First-principles data

Q: What does the study of adsorption in HSE06+D4 (starting from r2SCAN's structures) give for a (01-12)-oriented Hf5Sc3N8 surface (R-3m, No. 166) (remark: on one of two sides that nearly tie)?
A: The hydrogen adsorption energy E_ads at the HSE06-D4 level is -0.63 eV.

Task: estimate the the study of adsorption in HSE06+D4 (starting from r2SCAN's structures) result for a (001)-oriented TaGe surface (P4/nmm, No. 129).
Answer: hydrogen adsorption energy E_ads at the HSE06-D4 level 0.02 eV, chlorine adsorption energy E_ads at the HSE06-D4 level -0.45 eV and HSE06+D4 adsorption energy difference (H minus Cl) 0.47 eV

Task: estimate the the study of adsorption in HSE06+D4 (starting from r2SCAN's structures) result for a (100)-oriented RhGa2ScO6 surface (P21/m, No. 11) (remark: at this coverage).
Answer: hydrogen adsorption energy E_ads at the HSE06-D4 level 1.88 eV

Task: estimate the the study of adsorption in HSE06+D4 (starting from r2SCAN's structures) result for a (100)-oriented NaCl-type yttrium monophosphide surface.
Answer: hydrogen adsorption energy E_ads at the HSE06-D4 level 0.62 eV, CO adsorption energy (HSE06+D4) -0.55 eV and E_ads(H) − E_ads(CO) (HSE06+D4) 1.18 eV

Task: estimate the the study of adsorption in HSE06+D4 (starting from r2SCAN's structures) result for a (100)-oriented Ga4AsP3 surface (P-43m, No. 215).
Answer: hydrogen adsorption energy E_ads at the HSE06-D4 level -0.01 eV

Q: What does the study of adsorption in HSE06+D4 (starting from r2SCAN's structures) give for a (010)-oriented HfGeSi surface (Cmcm, No. 63)?
A: The hydrogen adsorption energy E_ads at the HSE06-D4 level is -0.06 eV, the OH adsorption energy (HSE06+D4) is -0.21 eV and the E_ads(H) − E_ads(OH) (HSE06+D4) is 0.15 eV.

Q: What does the study of adsorption in HSE06+D4 (starting from r2SCAN's structures) give for a (010)-oriented ZnMg3O4 surface (Pmn21, No. 31)?
A: The hydrogen adsorption energy E_ads at the HSE06-D4 level is 0.29 eV.

Task: estimate the the study of adsorption in HSE06+D4 (starting from r2SCAN+rVV10's structures) result for the (001) surface of Rb2VSe3 (Cmcm).
Answer: hydrogen adsorption energy E_ads at the HSE06-D4 level 0.30 eV

Q: What does the study of adsorption in HSE06+D4 (starting from r2SCAN's structures) give for the (131) surface of CuAg5 (Cmmm)?
A: The hydrogen adsorption energy E_ads at the HSE06-D4 level is -0.09 eV, the CO adsorption energy (HSE06+D4) is -0.77 eV and the E_ads(H) − E_ads(CO) (HSE06+D4) is 0.68 eV.

Task: estimate the the study of adsorption in HSE06+D4 (starting from r2SCAN's structures) result for a (0001)-oriented Ga2Zn5Cu4Ni2 surface (R-3m, No. 166).
Answer: hydrogen adsorption energy E_ads at the HSE06-D4 level -0.43 eV, CO adsorption energy (HSE06+D4) -1.49 eV and E_ads(H) − E_ads(CO) (HSE06+D4) 1.07 eV

Q: What does the study of adsorption in HSE06+D4 (starting from r2SCAN's structures) give for a (0001)-oriented Hf8AuC4SeBr7 surface (P3m1, No. 156)?
A: The hydrogen adsorption energy E_ads at the HSE06-D4 level is -1.08 eV, the OH adsorption energy (HSE06+D4) is -0.16 eV and the E_ads(H) − E_ads(OH) (HSE06+D4) is -0.92 eV.

Task: estimate the the study of adsorption in HSE06+D4 (starting from r2SCAN+rVV10's structures) result for the (100) surface of RhBiSb (P21/c).
Answer: hydrogen adsorption energy E_ads at the HSE06-D4 level -0.27 eV

Task: estimate the the study of adsorption in HSE06+D4 (starting from r2SCAN's structures) result for a (110)-oriented ZrHfC2 surface (P4/mmm, No. 123).
Answer: hydrogen adsorption energy E_ads at the HSE06-D4 level -0.74 eV, nitrogen adsorption energy E_ads at the HSE06-D4 level -0.13 eV and HSE06+D4 adsorption energy difference (H minus N) -0.61 eV

Q: What does the study of adsorption in HSE06+D4 (starting from r2SCAN's structures) give for a (110)-oriented TaHfC2 surface (P4/mmm, No. 123)?
A: The hydrogen adsorption energy E_ads at the HSE06-D4 level is 0.01 eV, the nitrogen adsorption energy E_ads at the HSE06-D4 level is 0.20 eV and the HSE06+D4 adsorption energy difference (H minus N) is -0.20 eV.

Q: What does the study of adsorption in HSE06+D4 (starting from r2SCAN's structures) give for the (100) surface of ScHf6N8 (Fm-3m)?
A: The hydrogen adsorption energy E_ads at the HSE06-D4 level is -0.69 eV.

Q: What does the study of adsorption in HSE06+D4 (starting from r2SCAN's structures) give for a (103)-oriented Pt4Ni2Si3 surface (I4/mmm, No. 139)?
A: The hydrogen adsorption energy E_ads at the HSE06-D4 level is -0.12 eV, the sulfur adsorption energy E_ads at the HSE06-D4 level is -1.00 eV and the HSE06+D4 adsorption energy difference (H minus S) is 0.88 eV.

Task: estimate the the study of adsorption in HSE06+D4 (starting from r2SCAN's structures) result for the (001) surface of Ba2CrS4 (Pnma) (slab: large).
Answer: hydrogen adsorption energy E_ads at the HSE06-D4 level -0.14 eV

Q: What does the study of adsorption in HSE06+D4 (starting from r2SCAN's structures) give for the (010) surface of BeAl2SiAs4 (Pc)?
A: The hydrogen adsorption energy E_ads at the HSE06-D4 level is 0.48 eV.

Task: estimate the the study of adsorption in HSE06+D4 (starting from r2SCAN+rVV10's structures) result for a (100)-oriented PdSe2O5 surface (C2/c, No. 15).
Answer: hydrogen adsorption energy E_ads at the HSE06-D4 level 0.41 eV

Task: estimate the the study of adsorption in HSE06+D4 (starting from r2SCAN's structures) result for a (100)-oriented Cu2SiS3 surface (C2, No. 5) (slab: large) (remark: at this coverage).
Answer: hydrogen adsorption energy E_ads at the HSE06-D4 level -0.31 eV

Task: estimate the the study of adsorption in HSE06+D4 (starting from r2SCAN's structures) result for a (102)-oriented Zn2CuNi surface (P4/mmm, No. 123).
Answer: hydrogen adsorption energy E_ads at the HSE06-D4 level -0.65 eV, CH3 adsorption energy (HSE06+D4) 0.71 eV and E_ads(H) − E_ads(CH3) (HSE06+D4) -1.37 eV

Task: estimate the the study of adsorption in HSE06+D4 (starting from r2SCAN's structures) result for a (111)-oriented InCuPt2 surface (P4/mmm, No. 123).
Answer: hydrogen adsorption energy E_ads at the HSE06-D4 level -0.77 eV

Task: estimate the the study of adsorption in HSE06+D4 (starting from r2SCAN's structures) result for a (001)-oriented Ga10Ru12Ta3Ge surface (Amm2, No. 38).
Answer: hydrogen adsorption energy E_ads at the HSE06-D4 level -0.56 eV, CO adsorption energy (HSE06+D4) -0.75 eV and E_ads(H) − E_ads(CO) (HSE06+D4) 0.19 eV

Q: What does the study of adsorption in HSE06+D4 (starting from r2SCAN's structures) give for the (310) surface of Bi2GeO5 (Cmc21) (slab: large)?
A: The hydrogen adsorption energy E_ads at the HSE06-D4 level is -0.49 eV.